amorphous InGaZnO4, In atom (bonded to 4 O and 1 H; to 5 O without the defect; 2.41 Å from the defect) at an O vacancy holding one H (charge +1; as H on metal; the missing O was bonded to 1 In, 1 Ga and 1 Zn; nearest metals Ga at 1.8 Å, Zn at 2.1 Å, In at 2.4 Å, Zn at 3.0 Å and Ga at 3.5 Å) / r2SCAN meta-GGA (remark: not checked against measurements; a learned potential made the glass; includes a lasting rearrangement of the glass; without the cell's charged background, about 0.2 eV higher per unit of positive charge; with the core hole its sign may differ) / initial-state In 1s binding-energy shift (relative to its element's mean in the defect-free film) 0.86 eV / initial-state In 1s binding-energy shift (relative to the same atom without the defect) 0.48 eV
amorphous In-Ga-Zn oxide (In:Ga:Zn = 5:1:3), In atom (bonded to 5 O; 3.04 Å from the defect) at an O vacancy holding two H (charge +2; as one H on metal and a hydroxyl; the missing O was bonded to 3 In and 1 Zn; nearest metals In at 2.1 Å, In at 2.1 Å, In at 2.6 Å, Zn at 2.7 Å and In at 3.6 Å) / r2SCAN meta-GGA (remark: not checked against measurements; a learned potential made the glass; includes a lasting rearrangement of the glass; without the cell's charged background, about 0.2 eV higher per unit of positive charge; with the core hole its sign may differ) / initial-state In 1s binding-energy shift (relative to its element's mean in the defect-free film) 0.28 eV / initial-state In 1s binding-energy shift (relative to the same atom without the defect) 0.07 eV
amorphous In-Ga-Zn-O (In:Ga:Zn = 2:1:2), In atom (bonded to 6 O; to 5 O without the defect; 2.75 Å from the defect) at interstitial H (charge -1; as a hydroxyl; nearest metals Zn at 2.3 Å, Zn at 2.4 Å, In at 2.5 Å, In at 2.7 Å and In at 3.3 Å) / r2SCAN meta-GGA (remark: not checked against measurements; a learned potential made the glass; metals trap two of the electrons, and in HSE06 such forms are almost never as stable as charge +1; includes a lasting rearrangement of the glass; without the cell's charged background, about 0.2 eV higher per unit of positive charge; with the core hole its sign may differ) / initial-state In 1s binding-energy shift (relative to its element's mean in the defect-free film) 0.10 eV / initial-state In 1s binding-energy shift (relative to the same atom without the defect) -0.25 eV
amorphous In-Ga-Zn oxide (In:Ga:Zn = 10:1:1), In atom (bonded to 4 O; to 5 O without the defect; 3.84 Å from the defect) at an O vacancy (charge +2; the missing O was bonded to 3 In; nearest metals In at 1.9 Å, In at 2.2 Å, In at 2.6 Å, In at 3.5 Å and In at 3.7 Å) / r2SCAN meta-GGA (remark: not checked against measurements; a learned potential made the glass; the structure isn't a minimum in HSE06; includes a lasting rearrangement of the glass; without the cell's charged background, about 0.2 eV higher per unit of positive charge; with the core hole its sign may differ) / initial-state In 1s binding-energy shift (relative to its element's mean in the defect-free film) 0.49 eV / initial-state In 1s binding-energy shift (relative to the same atom without the defect) 0.28 eV
amorphous In-Ga oxide (In:Ga = 3:1), In atom (with a share of the trapped electrons; neighbours O at 2.08, 2.12, 2.27 and 2.29 Å; nearest metal In at 3.04 Å; 1.71 Å from the defect) at an O vacancy (charge 0; the missing O was bonded to 3 In; nearest metals In at 1.7 Å, In at 2.0 Å, In at 2.1 Å, In at 3.7 Å and In at 3.7 Å) / r2SCAN meta-GGA (remark: not checked against measurements; a learned potential made the glass; the structure isn't a minimum in HSE06; it may ionize in a larger cell; with the core hole its sign may differ) / initial-state In 1s binding-energy shift (relative to its element's mean in the defect-free film) 0.32 eV / initial-state In 1s binding-energy shift (relative to the same atom without the defect) 0.64 eV
amorphous In-Ga-Zn-O (In:Ga:Zn = 1:1:2), In atom (bonded to 5 O; to 6 O without the defect; 3.69 Å from the defect) at interstitial H (charge -1; as a hydroxyl; nearest metals Zn at 2.5 Å, Zn at 2.6 Å, Ga at 2.9 Å, In at 3.4 Å and Ga at 3.5 Å) / r2SCAN meta-GGA (remark: not checked against measurements; a learned potential made the glass; metals trap two of the electrons, and in HSE06 such forms are almost never as stable as charge +1; without the cell's charged background, about 0.2 eV higher per unit of positive charge; with the core hole its sign may differ) / initial-state In 1s binding-energy shift (relative to its element's mean in the defect-free film) -0.03 eV / initial-state In 1s binding-energy shift (relative to the same atom without the defect) -0.15 eV
amorphous In-Ga-Zn oxide (In:Ga:Zn = 3:2:1), In atom (bonded to 5 O; 3.28 Å from the defect) at interstitial H (charge -1; as H on metal; nearest metals In at 1.9 Å, In at 1.9 Å, Zn at 2.7 Å, In at 3.2 Å and In at 3.3 Å) / r2SCAN meta-GGA (remark: not checked against measurements; a learned potential made the glass; usually not the lowest form at this charge; without the cell's charged background, about 0.2 eV higher per unit of positive charge; with the core hole its sign may differ) / initial-state In 1s binding-energy shift (relative to its element's mean in the defect-free film) -0.37 eV / initial-state In 1s binding-energy shift (relative to the same atom without the defect) -0.13 eV
a-In-Zn-O (cation ratio In:Zn = 5:1), In atom (bonded to 6 O; 3.92 Å from the defect) at an O vacancy holding one H (charge -1; as H on metal; the missing O was bonded to 3 In; nearest metals In at 1.9 Å, In at 2.0 Å, In at 2.4 Å, In at 2.7 Å and Zn at 4.0 Å) / r2SCAN meta-GGA (remark: not checked against measurements; a learned potential made the glass; the structure isn't a minimum in HSE06; it may ionize in a larger cell; metals trap two of the electrons, and in HSE06 such forms are almost never as stable as charge +1; without the cell's charged background, about 0.2 eV higher per unit of positive charge; with the core hole its sign may differ) / initial-state In 1s binding-energy shift (relative to its element's mean in the defect-free film) -0.33 eV / initial-state In 1s binding-energy shift (relative to the same atom without the defect) -0.63 eV
amorphous In-Ga-Zn-O (In:Ga:Zn = 4:1:1), In atom (bonded to 5 O and 1 H; to 5 O without the defect; 2.02 Å from the defect) at interstitial H (charge -1; as H on metal; nearest metals In at 1.8 Å, In at 2.0 Å, In at 2.4 Å, In at 3.2 Å and In at 3.6 Å) / r2SCAN meta-GGA (remark: not checked against measurements; a learned potential made the glass; the structure isn't a minimum in HSE06; usually not the lowest form at this charge; includes a lasting rearrangement of the glass; without the cell's charged background, about 0.2 eV higher per unit of positive charge; with the core hole its sign may differ) / initial-state In 1s binding-energy shift (relative to its element's mean in the defect-free film) 0.21 eV / initial-state In 1s binding-energy shift (relative to the same atom without the defect) 0.14 eV
a-In-Zn-O (cation ratio In:Zn = 1:3), In atom (with a share of the trapped electrons; neighbours O at 2.17, 2.22, 2.24 and 2.52 Å; nearest metal Zn at 2.82 Å; 1.39 Å from the defect) at an O vacancy (charge 0; the missing O was bonded to 2 In and 2 Zn; nearest metals In at 1.4 Å, Zn at 2.1 Å, In at 2.7 Å, Zn at 3.2 Å and Zn at 3.3 Å) / r2SCAN meta-GGA (remark: not checked against measurements; a learned potential made the glass; includes a lasting rearrangement of the glass; with the core hole its sign may differ) / initial-state In 1s binding-energy shift (relative to its element's mean in the defect-free film) 0.39 eV / initial-state In 1s binding-energy shift (relative to the same atom without the defect) 0.31 eV
amorphous In-Ga-Zn-O (In:Ga:Zn = 2:1:1), In atom (bonded to 6 O; 2.57 Å from the defect) at interstitial H (charge +1; as a hydroxyl; nearest metals Zn at 2.5 Å, Ga at 2.5 Å, In at 2.6 Å, Ga at 2.7 Å and In at 2.8 Å) / r2SCAN meta-GGA (remark: not checked against measurements; a learned potential made the glass; without the cell's charged background, about 0.2 eV higher per unit of positive charge; with the core hole its sign may differ) / initial-state In 1s binding-energy shift (relative to its element's mean in the defect-free film) -0.39 eV / initial-state In 1s binding-energy shift (relative to the same atom without the defect) 0.29 eV
amorphous In-Ga-Zn oxide (In:Ga:Zn = 4:2:3), In atom (bonded to 6 O; 3.86 Å from the defect) at interstitial H (charge -1; as a hydroxyl; nearest metals Zn at 2.3 Å, Ga at 2.5 Å, Zn at 2.6 Å, In at 2.8 Å and Zn at 2.9 Å) / r2SCAN meta-GGA (remark: not checked against measurements; a learned potential made the glass; it may ionize in a larger cell; metals trap two of the electrons, and in HSE06 such forms are almost never as stable as charge +1; includes a lasting rearrangement of the glass; without the cell's charged background, about 0.2 eV higher per unit of positive charge; with the core hole its sign may differ) / initial-state In 1s binding-energy shift (relative to its element's mean in the defect-free film) 0.00 eV / initial-state In 1s binding-energy shift (relative to the same atom without the defect) -0.14 eV
In2O3 (amorphous), In atom (neighbours O at 2.05, 2.13, 2.19 and 2.20 Å; H at 1.88 Å; nearest metal In at 3.32 Å; 1.88 Å from the defect) at an O vacancy holding one H (charge +1; as H on metal; the missing O was bonded to 3 In; nearest metals In at 2.2 Å, In at 2.2 Å, In at 2.3 Å, In at 3.8 Å and In at 3.8 Å) / r2SCAN meta-GGA (remark: not checked against measurements; a learned potential made the glass; without the cell's charged background, about 0.2 eV higher per unit of positive charge; with the core hole its sign may differ) / initial-state In 1s binding-energy shift (relative to its element's mean in the defect-free film) 0.45 eV / initial-state In 1s binding-energy shift (relative to the same atom without the defect) 0.35 eV
a-In-Zn-O (cation ratio In:Zn = 2:1), In atom (bonded to 6 O; to 5 O without the defect; 2.68 Å from the defect) at interstitial H (charge -1; as a hydroxyl; nearest metals In at 2.6 Å, Zn at 2.7 Å, In at 2.7 Å, In at 2.7 Å and Zn at 2.8 Å) / r2SCAN meta-GGA (remark: not checked against measurements; a learned potential made the glass; it may ionize in a larger cell; metals trap two of the electrons, and in HSE06 such forms are almost never as stable as charge +1; without the cell's charged background, about 0.2 eV higher per unit of positive charge; with the core hole its sign may differ) / initial-state In 1s binding-energy shift (relative to its element's mean in the defect-free film) -0.69 eV / initial-state In 1s binding-energy shift (relative to the same atom without the defect) -0.17 eV
amorphous In-Ga-Zn oxide (In:Ga:Zn = 3:1:1), In atom (bonded to 6 O; 3.59 Å from the defect) at interstitial H (charge -1; as a hydroxyl; nearest metals Ga at 2.4 Å, Zn at 2.7 Å, Ga at 2.8 Å, Zn at 2.8 Å and Zn at 3.0 Å) / r2SCAN meta-GGA (remark: not checked against measurements; a learned potential made the glass; it may ionize in a larger cell; metals trap two of the electrons, and in HSE06 such forms are almost never as stable as charge +1; includes a lasting rearrangement of the glass; without the cell's charged background, about 0.2 eV higher per unit of positive charge; with the core hole its sign may differ) / initial-state In 1s binding-energy shift (relative to its element's mean in the defect-free film) 0.61 eV / initial-state In 1s binding-energy shift (relative to the same atom without the defect) 0.01 eV
amorphous In-Ga oxide (In:Ga = 2:1), In atom (bonded to 5 O; 3.63 Å from the defect) at an O vacancy holding two H (charge 0; as two H on metals; the missing O was bonded to 3 In and 1 Ga; nearest metals Ga at 1.9 Å, In at 2.2 Å, In at 2.3 Å, In at 2.5 Å and In at 3.4 Å) / r2SCAN meta-GGA (remark: not checked against measurements; a learned potential made the glass; with the core hole its sign may differ) / initial-state In 1s binding-energy shift (relative to its element's mean in the defect-free film) -0.26 eV / initial-state In 1s binding-energy shift (relative to the same atom without the defect) 0.09 eV